First-principles data

| compound | space group | system | theory | remark | result |
|---|---|---|---|---|---|
| NbP | I41md | free-standing 0.49 nm diameter [100] nanowire, 4 atoms per repeat, as Nb2P2, 300 K, current along the wire | RPBE on rescaled r²SCAN geometries | not checked against measurements; gapped, so only thermal carriers conduct and the value is very unsure | ballistic conductance 0.0489 G₀; ballistic conductance per cross-sectional area 0.0195 ×10¹⁵ S/m²; ratio to the bulk's ballistic conductance per area 0.315; ratio to the bulk's conductivity (at the same constant relaxation time) 0.0887 |
| reaction Rh(acac)(CO)2* → Rh(CO)2* + acac* on Rh(111) precovered with 23.5 B per nm² | - | 1.57 nm² cell, acac: acetylacetonate | rev-vdW-DF2 | this method missed its lab check on clean surfaces' barriers; the surface itself rearranges; the layer has a lower arrangement that the search missed; the saddle has no imaginary mode on a rigid slab; the search may have missed a lower arrangement of the layer | activation barrier from the adsorbed reactant 2.13 eV |
| the asymmetric 47° grain boundary (1 -1 0)/(-1 -5 2) in θ-CuAl2 | - | - | r2SCAN | not checked against measurements; sensitive to the k-points | grain boundary energy 0.47 J/m² |
| beta-Ga2O3 | C2/m | Mg on Ga's site next to interstitial H, charge +1, spin 1/2, on the Ga site with 6 O at a mean 2.00 Å, about C1 symmetry, nucleus: Ga with 6 O at 1.93 to 2.11 Å, 2.11 Å from the atom with the most spin | DD-PBE0 on HSE06 geometries | - | quadrupole coupling eQVzz/h of ⁶⁹Ga 21.6 MHz; net spin on the atom (in its Voronoi cell) -0.006 electrons |
| polar orthorhombic (Pca21) HfO2 with Al on 6.25% of the cation sites, compensating vacancies on 1.56% of the O sites and uncompensated vacancies on 1.56% of the O sites | - | stress-free, one quasi-random Hf30Al2O62 cell, lowest unconstrained path found for polarization reversal in 32 formula units | PBEsol | not checked against measurements; the saddle is unconfirmed; a path that begins at a vacancy wasn't tried | switching barrier 59.2 meV per formula unit |
| the gas-phase dissociation POI2⁺ → PI2⁺ + O | - | - | ωB97M-V//ωB97X-D3(BJ) | not checked against measurements | dissociation energy at 0 K 4.75 eV |
| ruthenium | P63/mmc, #194 | substitutional Cl dopant | r²SCAN + defect scattering theory | - | residual resistivity in the dilute limit (averaged over directions) 9.51 μΩ cm per at.%; residual resistivity in the dilute limit (along a) 10.4 μΩ cm per at.%; residual resistivity in the dilute limit (along c) 7.62 μΩ cm per at.% |
| otherwise hydrogen-terminated Si(001) 2x1 surface | - | reaction Si2H5* + H* → SiH2* + SiH4(g) (elimination from an adsorbed fragment; the group's SiH3 leaves with the other site's H, and its Si atom bonds to that site) at the two atoms of one dimer (Si-Si2H5 and Si-H), cell cross-section 2.36 nm² parallel to the surface | r²SCAN+rVV10 | not checked against measurements | activation barrier 2.59 eV; reverse barrier (from the adsorbed products) 1.47 eV |
| non-crystalline SiO2 with 4.1 surface OH groups per square nanometer | - | reaction O-[C4H12NSi]* + Hf(OiPr)4 → O-Hf(OiPr)3* + [C4H12NSi]OiPr (Hf(OiPr)4 = tetraisopropoxohafnium) at a full inhibitor layer of bis(dimethylamino)dimethylsilane (bound by SiMe2(NMe2)2 + H* → SiC4H12N* + C2H7N; 2.1 per nm²), less one molecule per cell,, cell footprint 1.45 nm² | HSE06-D3(BJ)//r²SCAN+rVV10 | not checked against measurements; one patch of a glass that a learned potential made; the reference layer relaxed to a lower form; the slab has a lower form | reaction energy (from the separated reactants to the adsorbed products) -0.92 eV; reaction energy (from the separated reactants to the separated products) 0.00 eV |
| initially unpassivated molybdenum (110) surface with fluorine adsorbed to an areal density of 28.6 atoms/nm² | - | simulation cell with a 0.84 nm² cross-section parallel to the surface | r²SCAN+rVV10 | a rebuilt layer, which a real surface needn't reach; from a provisional projection | mean F-Mo ICOHP (added F bonded to 2 Mo) -3.13 eV; mean F-Mo bond order ICOBI (added F bonded to 2 Mo) 0.35 |
| Ni(CH2CHCH2) adsorbed on the Al/Ni-terminated NiAl(110) surface | - | - | rev-vdW-DF2 | - | shortest bond from adsorbate Ni to surface Ni 2.35 Å; shortest bond from adsorbate Ni to surface Al 2.46 Å; longest Ni-C bond length within the adsorbate 2.07 Å; longest C-H bond length within the adsorbate 1.10 Å; C-C bond length within the adsorbate 1.41 Å |
| substitutional nitrogen impurity (N_O) in low-density (5.53 g cm⁻³) amorphous InGaZnO4 | - | O site, host d(O–In) = 2.13, 2.16, 2.22, 2.34 Å, E_F = E_CBM, μ = ½E(N2) and ½E(O2) | HISS | a learned potential made the glass; not checked against measurements, and a related check on crystals missed; one site in one model | formation energy (charge +1) 6.37 eV; formation energy (charge -1) 3.62 eV |